Computed values

underdense amorphous InGaZnO₄ of density 5.53 g/cm³, O atom (bonded to 1 Ga and 2 Zn; 3.81 Å from the defect) at an O vacancy (charge +2; the missing O was bonded to 1 In, 2 Ga and 1 Zn; nearest metals Ga at 2.1 Å, Ga at 2.2 Å, In at 2.5 Å, Zn at 2.8 Å and Ga at 3.7 Å) by r2SCAN (remark: not checked against measurements; a learned potential made the glass; without the cell's charged background, about 0.2 eV higher per unit of positive charge; with the core hole its sign may differ) → initial-state O 1s core-level shift (CLS) from the mean O binding energy in the defect-free film -0.39 eV, initial-state O 1s core-level binding energy shift relative to the same atom in the defect-free structure 0.19 eV